Relaxed structures from a DFT study of interstitial B at the coincidence interface of NiAl(110) with N-terminated wurtzite AlN(000-1)

They can include metastable forms and reference structures, such as a clean host or a free molecule. Learned potentials proposed many of the starting structures, and made any amorphous part.

A periodic cell (Al98BN44Ni54), relaxed in r2SCAN with the first 38 atoms held:
197
Lattice="0 8.0993 0 -11.4542 0 0 0.2327 -0.3445 24.4566" pbc="T T T"
N -10.831 3.317 20.547
N -6.683 7.758 20.545
N -9.78 0.406 20.621
N -1.451 1.138 20.65
N -4.585 1.871 20.622
N -7.696 2.583 20.568
N -2.509 4.079 20.589
N -5.62 4.825 20.615
N -8.712 5.543 20.612
N -0.382 6.274 20.596
N -3.549 7.023 20.559
Al -2.155 5.847 21.09
Al -3.206 0.655 21.216
Al -6.334 1.389 21.159
Al -9.443 2.183 21.192
Al -1.115 2.923 21.241
Al -10.458 5.036 21.162
Al -5.301 6.611 21.161
Al -0.059 -0.08 21.291
Al -4.247 3.633 21.283
Al -7.349 4.309 21.256
Al -8.4 7.311 21.261
Ni -6.362 7.704 23.45
Ni -9.267 3.592 23.529
Ni -3.523 7.71 23.565
Al -10.706 1.596 23.739
Al -7.821 1.606 23.709
Al -4.938 1.633 23.685
Al -2.098 1.623 23.724
Ni -6.432 3.643 23.675
Ni -0.684 3.629 23.657
Ni -3.584 3.658 23.727
Al -7.819 5.661 23.746
Ni -9.199 7.661 23.707
Ni -0.631 7.693 23.741
Al -10.674 5.668 23.791
Al -4.978 5.652 23.759
Al -2.094 5.662 23.805
Al -10.89 3.973 1.217
Al -8.049 3.973 1.222
Al -8 8.027 1.214
Al -5.188 8.041 1.176
Al -2.343 8.037 1.233
Ni -9.456 1.928 1.258
Ni -6.598 1.973 1.256
Ni -3.764 1.979 1.288
Ni -0.899 1.951 1.29
Al -5.193 3.985 1.266
Al -2.325 3.987 1.251
Ni -9.437 6.005 1.32
Ni -6.61 5.99 1.33
Ni -3.781 6.016 1.296
Ni -0.879 6.009 1.297
Al -10.89 8.026 1.265
Ni -9.449 3.975 3.238
Ni -0.887 3.976 3.247
Ni -6.572 8.031 3.232
Ni -3.747 8.033 3.247
Al -10.901 1.953 3.259
Al -8.012 1.953 3.258
Al -5.151 1.956 3.274
Al -2.319 1.957 3.287
Ni -6.58 3.984 3.315
Ni -3.737 3.985 3.319
Al -10.893 6.001 3.298
Al -8.018 6.003 3.321
Al -5.159 6.008 3.324
Al -2.311 6.006 3.308
Ni -9.442 8.029 3.281
Ni -0.893 8.029 3.279
Ni -9.457 1.935 5.221
Ni -6.54 1.956 5.235
Al -10.872 3.978 5.244
Al -10.895 -0.074 5.281
Al -2.302 -0.075 5.312
Ni -3.716 1.959 5.321
Ni -0.887 1.95 5.275
Al -8.019 3.982 5.287
Al -2.289 3.981 5.339
Ni -9.463 6.015 5.335
Ni -0.86 6.011 5.33
Al -7.987 8.016 5.274
Al -5.136 8.02 5.303
Al -5.143 3.978 5.355
Ni -6.56 5.98 5.356
Ni -3.711 5.986 5.355
Al -7.994 1.946 7.154
Ni -9.454 -0.079 7.263
Ni -6.548 -0.097 7.301
Ni -0.826 -0.065 7.323
Al -10.89 1.966 7.254
Al -5.145 1.965 7.341
Ni -9.438 3.957 7.259
Ni -0.764 3.97 7.255
Al -8.022 6.011 7.337
Ni -3.697 -0.063 7.358
Al -2.273 1.95 7.359
Ni -6.616 4.005 7.372
Ni -3.74 3.986 7.435
Al -10.85 5.964 7.394
Al -5.139 6.008 7.407
Al -2.249 6.014 7.372
Ni -9.397 1.939 9.068
Ni -6.741 2.077 9.17
Al -2.059 3.976 9.188
Al -10.76 -0.047 9.348
Al -5.188 -0.021 9.349
Al -7.989 0.051 9.255
Al -2.185 -0.047 9.356
Ni -0.69 1.892 9.384
Ni -3.755 2.011 9.423
Ni -10.757 3.957 9.363
Al -8.212 4.002 9.396
Ni -9.403 6.123 9.43
Ni -6.685 6.058 9.431
Ni -3.652 6.053 9.435
Al -5.238 4.016 9.476
Ni -0.718 6.034 9.468
Ni -3.363 4.001 11.024
Ni -3.675 0.036 11.196
Al -10.3 2.232 11.177
Ni -0.875 3.696 11.208
Ni -0.619 -0.051 11.287
Al -5.918 1.747 11.27
Al -10.699 5.416 11.296
Al -8.074 6.5 11.33
Al -2.236 1.851 11.415
Ni -6.815 4.331 11.372
Al -2.158 6.063 11.401
Al -5.156 6.163 11.351
B -5.007 3.802 11.871
N -9.573 2.159 12.979
N -3.211 0.766 13.136
N -6.337 1.425 13.102
N -1.229 2.892 13.148
N -8.396 7.249 13.057
N -0.134 -0.043 13.208
N -4.363 3.663 13.209
N -10.546 5.173 13.187
N -5.307 6.581 13.227
N -7.455 4.385 13.268
N -2.207 5.892 13.294
Al -9.825 0.381 13.605
Al -7.798 2.611 13.614
Al -10.91 3.376 13.677
Al -2.544 4.121 13.734
Al -6.689 7.777 13.699
Al -1.448 1.123 13.808
Al -4.616 1.858 13.782
Al -5.756 4.874 13.842
Al -8.806 5.547 13.8
Al -0.458 6.341 13.803
Al -3.571 7.098 13.756
N -9.801 0.385 15.549
N -4.611 1.873 15.649
N -7.753 2.584 15.564
N -10.862 3.34 15.591
N -2.547 4.077 15.636
N -6.7 7.764 15.605
N -1.483 1.135 15.673
N -5.658 4.815 15.697
N -8.783 5.552 15.668
N -0.439 6.284 15.688
N -3.574 7.053 15.663
Al -0.082 -0.05 16.221
Al -6.374 1.422 16.195
Al -9.483 2.134 16.17
Al -1.151 2.9 16.216
Al -4.277 3.63 16.247
Al -7.415 4.338 16.212
Al -10.521 5.09 16.232
Al -2.196 5.843 16.221
Al -5.32 6.587 16.224
Al -8.444 7.317 16.207
Al -3.226 0.696 16.256
N -0.089 -0.021 18.121
N -3.219 0.722 18.141
N -6.346 1.444 18.092
N -9.471 2.164 18.074
N -1.144 2.915 18.107
N -4.27 3.65 18.129
N -7.391 4.374 18.109
N -10.5 5.113 18.122
N -2.18 5.86 18.124
N -5.316 6.599 18.112
N -8.441 7.334 18.1
Al -9.803 0.421 18.719
Al -1.465 1.163 18.734
Al -4.605 1.899 18.717
Al -7.73 2.62 18.676
Al -10.847 3.35 18.67
Al -2.522 4.095 18.7
Al -5.648 4.837 18.709
Al -8.749 5.572 18.705
Al -0.416 6.313 18.69
Al -3.566 7.053 18.673
Al -6.697 7.786 18.666

A periodic cell (Al98BN44Ni54), relaxed in r2SCAN with the first 38 atoms held:
197
Lattice="0 8.0993 0 -11.4542 0 0 0.2327 -0.3445 24.4566" pbc="T T T"
N -10.831 3.317 20.547
N -6.683 7.758 20.545
N -9.78 0.406 20.621
N -1.451 1.138 20.65
N -4.585 1.871 20.622
N -7.696 2.583 20.568
N -2.509 4.079 20.589
N -5.62 4.825 20.615
N -8.712 5.543 20.612
N -0.382 6.274 20.596
N -3.549 7.023 20.559
Al -2.155 5.847 21.09
Al -3.206 0.655 21.216
Al -6.334 1.389 21.159
Al -9.443 2.183 21.192
Al -1.115 2.923 21.241
Al -10.458 5.036 21.162
Al -5.301 6.611 21.161
Al -0.059 -0.08 21.291
Al -4.247 3.633 21.283
Al -7.349 4.309 21.256
Al -8.4 7.311 21.261
Ni -6.362 7.704 23.45
Ni -9.267 3.592 23.529
Ni -3.523 7.71 23.565
Al -10.706 1.596 23.739
Al -7.821 1.606 23.709
Al -4.938 1.633 23.685
Al -2.098 1.623 23.724
Ni -6.432 3.643 23.675
Ni -0.684 3.629 23.657
Ni -3.584 3.658 23.727
Al -7.819 5.661 23.746
Ni -9.199 7.661 23.707
Ni -0.631 7.693 23.741
Al -10.674 5.668 23.791
Al -4.978 5.652 23.759
Al -2.094 5.662 23.805
Al -10.919 3.978 1.212
Al -8.083 3.978 1.208
Al -2.337 3.992 1.244
Al -8.027 8.033 1.216
Al -5.21 8.045 1.177
Al -2.363 8.041 1.231
Ni -9.487 1.932 1.252
Ni -6.623 1.981 1.251
Ni -3.78 1.984 1.283
Ni -0.918 1.954 1.279
Al -5.212 3.992 1.25
Ni -9.47 6.01 1.317
Ni -6.637 5.997 1.323
Ni -3.792 6.021 1.294
Ni -0.896 6.014 1.296
Al -10.915 8.03 1.264
Al -8.069 1.959 3.237
Ni -9.514 3.988 3.223
Ni -6.618 8.041 3.238
Al -10.951 1.965 3.26
Al -5.192 1.964 3.251
Al -2.347 1.967 3.277
Ni -6.638 3.995 3.261
Ni -3.761 3.996 3.284
Ni -0.92 3.99 3.251
Al -10.945 6.013 3.308
Al -8.072 6.019 3.306
Al -5.196 6.021 3.301
Al -2.339 6.018 3.311
Ni -9.504 8.039 3.283
Ni -3.773 8.046 3.258
Ni -0.932 8.041 3.277
Ni -9.521 1.957 5.208
Ni -6.618 1.953 5.194
Al -8.076 3.993 5.227
Al -10.958 -0.062 5.29
Al -8.065 -0.072 5.268
Al -5.193 -0.069 5.293
Al -2.362 -0.065 5.33
Ni -3.767 1.971 5.277
Ni -0.952 1.96 5.289
Al -10.963 3.994 5.278
Al -5.222 3.991 5.262
Al -2.336 3.995 5.334
Ni -9.534 6.023 5.332
Ni -6.627 6.001 5.313
Ni -3.769 6 5.332
Ni -0.921 6.019 5.378
Al -8.053 1.961 7.144
Al -10.937 2.003 7.227
Al -5.271 1.969 7.24
Ni -9.441 3.965 7.179
Ni -9.534 -0.064 7.284
Ni -6.637 -0.084 7.293
Ni -6.68 4.022 7.274
Ni -3.889 3.986 7.273
Al -8.091 6.035 7.312
Ni -0.891 -0.063 7.35
Ni -3.794 -0.033 7.391
Al -2.39 1.971 7.362
Ni -0.939 3.982 7.411
Al -10.91 5.959 7.409
Al -5.217 6.046 7.36
Al -2.359 6.039 7.388
Ni -9.444 1.984 9.063
Al -8.078 0.11 9.245
Ni -0.771 1.994 9.217
Ni -6.777 2.105 9.188
Al -2.59 4.043 9.236
Ni -4.105 2.045 9.314
Ni -10.685 4.037 9.251
Al -8.231 4.056 9.348
Al -5.389 4.121 9.347
Al -10.855 0.002 9.402
Al -5.306 0.014 9.388
Al -2.244 -0.016 9.38
Ni -0.819 6.028 9.442
Ni -9.44 6.204 9.434
Ni -6.746 6.162 9.387
Ni -3.806 6.158 9.484
Ni -0.923 3.865 10.768
Al -2.608 2.046 11.049
Al -10.201 2.288 11.21
Ni -3.671 0.034 11.265
Al -5.764 2.008 11.29
Ni -4.042 3.919 11.288
Ni -6.886 4.419 11.28
Al -10.66 5.374 11.277
Al -8.098 6.576 11.319
Ni -0.652 0.612 11.399
Al -2.28 5.906 11.372
Al -5.236 6.177 11.363
B -0.835 2.566 12.095
N -9.472 2.194 13.024
N -6.245 1.478 13.067
N -8.345 7.292 13.058
N -0.09 -0.028 13.201
N -3.207 0.702 13.196
N -7.346 4.388 13.2
N -10.466 5.176 13.168
N -5.273 6.569 13.217
N -4.187 3.657 13.264
N -2.135 5.873 13.255
N -1.067 2.876 13.481
Al -9.778 0.409 13.624
Al -7.696 2.626 13.616
Al -6.617 7.816 13.674
Al -1.47 1.059 13.849
Al -4.525 1.904 13.787
Al -10.736 3.409 13.808
Al -2.488 4.129 13.818
Al -5.604 4.794 13.773
Al -8.699 5.562 13.773
Al -0.398 6.341 13.787
Al -3.535 7.056 13.774
N -9.755 0.394 15.564
N -7.689 2.593 15.565
N -8.72 5.559 15.646
N -6.647 7.78 15.588
N -1.448 1.106 15.72
N -4.557 1.872 15.671
N -10.767 3.354 15.68
N -2.472 4.09 15.704
N -5.605 4.809 15.667
N -0.382 6.286 15.677
N -3.526 7.027 15.676
Al -0.035 -0.051 16.235
Al -6.314 1.429 16.198
Al -9.406 2.132 16.202
Al -1.091 2.885 16.226
Al -4.227 3.635 16.245
Al -7.35 4.346 16.2
Al -5.284 6.574 16.206
Al -8.387 7.324 16.194
Al -3.196 0.682 16.27
Al -10.454 5.113 16.255
Al -2.138 5.848 16.253
N -0.054 -0.024 18.133
N -6.319 1.445 18.097
N -9.431 2.159 18.096
N -1.11 2.91 18.12
N -4.243 3.654 18.135
N -7.361 4.376 18.104
N -10.466 5.124 18.138
N -2.145 5.868 18.146
N -5.293 6.597 18.104
N -8.408 7.333 18.093
N -3.198 0.718 18.155
Al -9.771 0.417 18.721
Al -1.441 1.16 18.732
Al -4.58 1.902 18.715
Al -7.697 2.623 18.678
Al -10.817 3.35 18.667
Al -2.494 4.093 18.695
Al -5.621 4.837 18.706
Al -8.716 5.575 18.706
Al -0.387 6.317 18.702
Al -3.546 7.052 18.674
Al -6.669 7.786 18.661

A periodic cell (Al98BN44Ni54), relaxed in r2SCAN with the first 38 atoms held:
197
Lattice="0 8.0993 0 -11.4542 0 0 0.2327 -0.3445 24.4566" pbc="T T T"
N -10.831 3.317 20.547
N -6.683 7.758 20.545
N -9.78 0.406 20.621
N -1.451 1.138 20.65
N -4.585 1.871 20.622
N -7.696 2.583 20.568
N -2.509 4.079 20.589
N -5.62 4.825 20.615
N -8.712 5.543 20.612
N -0.382 6.274 20.596
N -3.549 7.023 20.559
Al -2.155 5.847 21.09
Al -3.206 0.655 21.216
Al -6.334 1.389 21.159
Al -9.443 2.183 21.192
Al -1.115 2.923 21.241
Al -10.458 5.036 21.162
Al -5.301 6.611 21.161
Al -0.059 -0.08 21.291
Al -4.247 3.633 21.283
Al -7.349 4.309 21.256
Al -8.4 7.311 21.261
Ni -6.362 7.704 23.45
Ni -9.267 3.592 23.529
Ni -3.523 7.71 23.565
Al -10.706 1.596 23.739
Al -7.821 1.606 23.709
Al -4.938 1.633 23.685
Al -2.098 1.623 23.724
Ni -6.432 3.643 23.675
Ni -0.684 3.629 23.657
Ni -3.584 3.658 23.727
Al -7.819 5.661 23.746
Ni -9.199 7.661 23.707
Ni -0.631 7.693 23.741
Al -10.674 5.668 23.791
Al -4.978 5.652 23.759
Al -2.094 5.662 23.805
Al -10.932 3.967 1.222
Al -8.097 3.968 1.223
Al -8.046 8.026 1.225
Al -5.235 8.038 1.177
Al -2.383 8.033 1.228
Ni -9.496 1.923 1.269
Ni -0.934 1.943 1.293
Ni -6.646 1.972 1.264
Ni -3.809 1.973 1.29
Al -5.235 3.982 1.263
Al -2.358 3.981 1.252
Ni -9.482 6.001 1.319
Ni -6.658 5.988 1.329
Ni -3.815 6.01 1.298
Ni -0.91 6.005 1.297
Al -10.928 8.023 1.269
Ni -6.653 8.02 3.249
Ni -3.819 8.024 3.245
Al -10.971 1.948 3.276
Al -8.097 1.945 3.276
Al -5.241 1.948 3.272
Al -2.391 1.948 3.282
Ni -9.537 3.971 3.253
Ni -6.67 3.982 3.309
Ni -3.809 3.97 3.312
Ni -0.955 3.962 3.263
Al -10.979 5.992 3.305
Al -8.101 5.997 3.319
Al -5.23 5.998 3.311
Al -2.38 5.995 3.305
Ni -9.529 8.019 3.294
Ni -0.968 8.025 3.274
Ni -9.572 1.926 5.265
Ni -6.655 1.943 5.263
Ni -0.999 1.94 5.282
Ni -3.842 1.954 5.286
Al -11.016 3.969 5.289
Al -8.137 3.966 5.29
Al -5.249 3.966 5.338
Al -2.397 3.972 5.343
Ni -9.591 6.002 5.321
Ni -6.663 5.966 5.319
Ni -3.816 5.98 5.338
Ni -0.992 6.011 5.348
Al -11.019 8.017 5.291
Al -8.103 8.008 5.287
Al -5.24 8.01 5.304
Al -2.429 8.016 5.311
Al -8.109 1.932 7.218
Ni -9.612 -0.087 7.267
Ni -1.019 -0.069 7.321
Al -2.495 1.933 7.31
Al -11.042 1.966 7.288
Ni -9.582 3.942 7.254
Ni -6.733 3.986 7.34
Al -8.161 6.003 7.294
Ni -6.66 7.961 7.29
Ni -3.852 -0.089 7.392
Al -5.318 1.939 7.35
Ni -1.02 3.935 7.38
Ni -3.868 3.974 7.415
Al -11.014 5.931 7.373
Al -5.26 5.985 7.382
Al -2.4 5.977 7.407
Al -8.14 -0.006 9.211
Ni -9.52 1.87 9.159
Al -10.988 -0.085 9.29
Ni -1.126 1.854 9.254
Al -8.328 4.079 9.284
Al -5.371 -0.083 9.378
Ni -4.017 1.916 9.43
Ni -6.916 2.083 9.389
Ni -10.934 3.825 9.354
Al -2.412 3.903 9.432
Al -5.391 4.002 9.384
Ni -9.583 6.122 9.386
Ni -6.821 6.05 9.383
Al -2.341 7.935 9.427
Ni -0.85 5.899 9.489
Ni -3.794 5.958 9.486
B -11.028 2.105 10.434
Ni -3.858 -0.153 11.222
Al -10.732 5.213 11.25
Ni -0.481 0.556 11.302
Al -8.83 2.408 11.272
Ni -0.903 3.282 11.301
Ni -4.032 3.827 11.319
Ni -7.004 4.177 11.269
Al -5.308 6.002 11.329
Al -8.157 6.471 11.285
Al -2.671 1.804 11.425
Al -5.721 1.929 11.358
Al -2.305 5.82 11.376
N -8.297 7.251 13.021
N -0.009 0.005 13.14
N -3.114 0.771 13.1
N -9.275 2.176 13.085
N -10.422 5.16 13.121
N -6.169 1.454 13.151
N -2.086 5.901 13.232
N -5.212 6.579 13.16
N -1.055 2.958 13.26
N -4.14 3.67 13.308
N -7.274 4.388 13.258
Al -9.697 0.401 13.596
Al -10.736 3.361 13.674
Al -0.34 6.371 13.742
Al -3.466 7.092 13.728
Al -6.577 7.785 13.668
Al -1.333 1.176 13.767
Al -4.468 1.926 13.826
Al -7.562 2.638 13.759
Al -2.412 4.134 13.792
Al -5.538 4.816 13.793
Al -8.664 5.536 13.773
N -9.705 0.399 15.543
N -7.621 2.603 15.647
N -10.735 3.346 15.598
N -8.687 5.559 15.644
N -0.34 6.303 15.639
N -3.481 7.062 15.632
N -6.61 7.773 15.587
N -1.392 1.141 15.65
N -4.502 1.875 15.691
N -2.425 4.107 15.691
N -5.555 4.83 15.681
Al 0.007 -0.036 16.202
Al -6.259 1.416 16.223
Al -9.377 2.144 16.183
Al -1.044 2.908 16.205
Al -4.175 3.65 16.245
Al -7.304 4.371 16.225
Al -10.429 5.102 16.216
Al -2.095 5.866 16.223
Al -5.233 6.594 16.207
Al -8.356 7.325 16.193
Al -3.126 0.7 16.256
N -0.035 -0.018 18.11
N -3.159 0.722 18.142
N -6.288 1.442 18.112
N -9.416 2.167 18.085
N -1.085 2.914 18.105
N -4.217 3.659 18.134
N -7.336 4.39 18.119
N -10.45 5.122 18.113
N -2.123 5.877 18.126
N -5.26 6.607 18.102
N -8.388 7.338 18.091
Al -9.755 0.425 18.715
Al -1.413 1.167 18.731
Al -4.551 1.905 18.715
Al -7.677 2.627 18.672
Al -10.798 3.356 18.665
Al -2.469 4.101 18.689
Al -5.595 4.845 18.708
Al -8.705 5.58 18.704
Al -0.367 6.322 18.691
Al -3.518 7.06 18.673
Al -6.648 7.785 18.665

A slab (Al98BN44Ni54, net moment 3.9 μB), relaxed in r2SCAN with the first 38 atoms held:
197
Lattice="0 8.0993 0 -11.4542 0 0 0 0 35.66" pbc="T T F"
N -9.78 0.406 13.835
N -4.585 1.871 13.835
N -7.696 2.583 13.781
N -10.831 3.317 13.76
N -2.509 4.079 13.802
N -5.62 4.825 13.829
N -8.712 5.543 13.826
N -0.382 6.274 13.809
N -3.549 7.023 13.772
N -6.683 7.758 13.758
N -1.451 1.138 13.863
Al -2.155 5.847 14.304
Al -3.206 0.655 14.429
Al -6.334 1.389 14.372
Al -9.443 2.183 14.405
Al -10.458 5.036 14.375
Al -5.301 6.611 14.374
Al -1.115 2.923 14.454
Al -4.247 3.633 14.496
Al -7.349 4.309 14.469
Al -8.4 7.311 14.474
Al -0.059 8.02 14.504
Ni -9.267 3.592 16.743
Ni -6.362 7.704 16.664
Ni -3.523 7.71 16.779
Al -7.821 1.606 16.923
Al -4.938 1.633 16.898
Al -2.098 1.623 16.938
Ni -6.432 3.643 16.889
Ni -0.684 3.629 16.87
Ni -3.584 3.658 16.941
Ni -9.199 7.661 16.92
Al -10.706 1.596 16.952
Al -10.674 5.668 17.004
Al -7.819 5.661 16.959
Al -4.978 5.652 16.973
Al -2.094 5.662 17.019
Ni -0.631 7.693 16.954
B -1.806 7.559 6.193
N -2.927 0.472 6.416
N -0.379 8.012 6.443
N -6.253 1.414 6.497
N -1.113 3.051 6.537
N -10.449 5.147 6.53
N -2.114 6.122 6.457
N -5.343 6.555 6.547
N -9.503 2.128 6.579
N -4.17 3.646 6.573
N -7.384 4.325 6.609
N -8.466 7.352 6.596
Al -4.512 1.796 6.845
Al -9.974 0.358 6.873
Al -7.657 2.502 6.91
Al -10.845 3.44 6.923
Al -2.41 4.243 6.885
Al -6.632 7.784 6.902
Al -5.621 4.835 6.96
Al -8.773 5.542 6.976
Al -1.431 1.395 7.062
Al -0.307 6.208 7.064
Al -3.707 6.992 7.064
N -9.836 0.379 8.815
N -4.502 1.855 8.81
N -1.449 1.174 8.944
N -7.715 2.591 8.862
N -10.801 3.342 8.914
N -2.506 4.154 8.856
N -5.621 4.764 8.895
N -8.705 5.553 8.909
N -6.688 7.757 8.89
N -0.409 6.291 8.959
N -3.554 7.032 8.959
Al -6.289 1.419 9.325
Al -9.457 2.14 9.397
Al -1.116 2.951 9.402
Al -4.219 3.619 9.403
Al -7.363 4.34 9.43
Al -10.457 5.097 9.423
Al -5.322 6.554 9.397
Al -8.419 7.322 9.41
Al -3.181 0.693 9.457
Al -2.166 5.866 9.471
Al -0.101 8.064 9.462
N -6.306 1.447 11.294
N -9.446 2.156 11.324
N -1.132 2.934 11.338
N -4.243 3.646 11.333
N -7.366 4.375 11.349
N -5.305 6.583 11.333
N -8.433 7.341 11.334
N -3.202 0.721 11.371
N -10.47 5.125 11.356
N -2.159 5.868 11.384
N -0.082 8.085 11.373
Al -10.827 3.355 11.846
Al -6.675 7.788 11.828
Al -9.79 0.42 11.918
Al -1.456 1.179 11.919
Al -4.584 1.9 11.897
Al -7.698 2.61 11.852
Al -2.508 4.098 11.892
Al -5.622 4.828 11.893
Al -8.726 5.575 11.894
Al -0.394 6.312 11.885
Al -3.56 7.053 11.855
Ni -9.24 1.586 18.945
Ni -6.389 1.629 18.948
Al -10.67 3.628 18.893
Al -7.841 3.628 18.891
Al -4.98 3.64 18.932
Al -2.098 3.641 18.926
Al -10.669 7.684 18.941
Al -7.789 7.687 18.893
Al -4.976 7.698 18.854
Al -2.122 7.695 18.911
Ni -3.549 1.633 18.977
Ni -0.672 1.609 18.973
Ni -6.403 5.649 19.003
Ni -9.223 5.662 18.996
Ni -3.56 5.671 18.974
Ni -0.651 5.666 18.976
Ni -9.248 3.633 20.929
Ni -0.658 3.637 20.934
Ni -6.388 7.688 20.927
Ni -3.546 7.69 20.931
Al -10.68 1.612 20.96
Al -7.822 1.609 20.961
Al -4.969 1.613 20.965
Al -2.101 1.614 20.971
Ni -6.405 3.638 20.971
Ni -3.535 3.642 20.97
Al -10.68 5.66 20.985
Al -7.826 5.663 21
Al -4.965 5.666 20.987
Al -2.097 5.665 20.98
Ni -9.239 7.687 20.976
Ni -0.668 7.69 20.96
Ni -9.254 1.596 22.976
Ni -6.393 1.619 22.971
Ni -3.541 1.618 22.976
Ni -0.655 1.602 22.976
Al -10.679 3.636 22.981
Al -7.843 3.633 22.989
Al -4.972 3.637 22.993
Al -2.075 3.64 22.985
Ni -6.396 5.645 23.005
Ni -9.265 5.672 23.029
Ni -3.532 5.652 22.997
Ni -0.65 5.671 23.011
Al -10.682 7.685 22.992
Al -7.809 7.686 23
Al -4.972 7.686 22.987
Al -2.109 7.684 22.986
Al -10.679 1.642 25.008
Al -7.815 1.607 24.989
Al -4.985 1.622 25.012
Al -2.111 1.611 24.951
Ni -9.237 3.635 25.023
Ni -6.437 3.647 25.034
Ni -3.533 3.646 24.987
Ni -0.629 3.636 25.029
Al -7.821 5.673 25.018
Al -4.976 5.672 25.018
Al -2.094 5.677 24.999
Ni -9.261 7.686 25.034
Ni -3.569 7.693 25.028
Ni -0.629 7.687 25.016
Al -10.677 5.626 25.076
Ni -6.394 7.695 25.058
Ni -9.27 1.586 26.932
Ni -0.711 1.635 26.917
Ni -3.509 1.614 26.969
Ni -6.427 1.668 27.029
Al -4.937 3.662 26.974
Al -2.095 3.667 26.963
Ni -9.183 5.714 27.022
Ni -6.44 5.67 27.038
Ni -3.54 5.714 27.007
Ni -0.679 5.694 27.029
Al -2.088 7.706 26.977
Ni -10.608 3.663 27.109
Al -10.638 7.696 27.112
Al -7.828 7.742 27.111
Al -5.035 7.718 27.13
Al -7.941 3.566 27.151
Al -10.779 1.823 28.825
Ni -6.197 3.733 28.888
Ni -3.488 3.685 28.912
Ni -0.831 3.694 28.883
Ni -3.461 7.733 28.909
Ni -0.74 7.74 28.895
Al -4.913 1.663 29.024
Al -10.663 5.523 28.967
Al -7.891 5.432 29.06
Al -4.91 5.719 29.1
Al -2.112 1.65 29.152
Al -2.1 5.723 29.172
